Simulation summary

Compound  Space group  Case  Functional  Remark  Result
LuGa2Al2  I4/mmm, No. 139  -  r2SCAN  -  cell volume per atom 18.3 Å³/atom
In3AlGaPAs4  C2  -4.5% biaxial strain in the (100) plane, other dimensions held  HSE06  -  theoretical bandgap energy 1.65 eV
Zr3InN2  P6_3/mmc, No. 194  under 8 GPa  r2SCAN  -  lattice parameter along the a axis 3.213 angstrom; cell length c 20.09 angstrom; density 7.703 g/cm3; average nearest-neighbour interatomic distance 2.394 angstrom; shortest Zr nearest-neighbour distance 2.261 angstrom; d_max from Zr to its first coordination shell 2.266 angstrom
NaLi2CrF6  R-3, No. 148  in the NaLi2MoF6 lattice  PBEsol  -  largest on-site spin moment 2.811 μ_B
MgMnTeO6  P312  -  LDA  not the ground state  cell volume per atom 10.3 Å³/atom
ordered Hg0.25Zn0.75S  P3m1, No. 156  +2% isotropic strain within the (0001) plane  Stillinger-Weber (force field)  -  total energy per atom referenced to zero strain 6.870 meV/atom; mean in-plane stress (negative in compression) 2.682 GPa
Mg6Rh2Pt  P-3m1  +2% biaxial strain in the (0001) plane  PBEsol  -  reflectance R at λ = 589 nm 54.07 %; refractive index n (λ = 589 nm) 2.459; k (589 nm) 3.074; k (193 nm) 1.502
SrMn2N3  Cmcm  -  TM  -  density of states N(E) averaged over approximately EF ± 0.4 eV 0.579 states/eV per atom
V3WC4  P4/mmm, No. 123  -  r2SCAN  doubtful  elastic Debye temperature θD 806.6 K
LaZnGe  P6_3/mmc, No. 194  -  optB88-vdW  -  cell volume per atom 23.4 Å³/atom
Mg2YSbO6  R3  -  r2SCAN  -  shear modulus (VRH average) 84.04 GPa; isotropic Young's modulus in the Voigt–Reuss–Hill (VRH) scheme 213.0 GPa; C11 279.8 GPa; C12 116.2 GPa; C13 88.26 GPa
ZrPtS4  P-1, No. 2  -  LDA  -  electron effective mass m* 1.01 m₀
CBr2Se4  Pna21  -  LDA  -  theoretical bandgap energy 1.17 eV
Co3Cu2In  C2/m, No. 12  -  SevenNet-0 (machine-learned potential)  -  enthalpy of formation 0.16 eV/atom
Heusler FeCo2Ge  Fm-3m  -  PBEsol+SOC  doubtful: the average over energy may be far from the value at the Fermi level itself, and can even change the other way  density of states N(E) averaged over approximately EF ± 0.2 eV 1.144 states/eV per atom
Pd2CuGe  Fm-3m, No. 225  -  BEEF-vdW  -  enthalpy of formation -0.29 eV/atom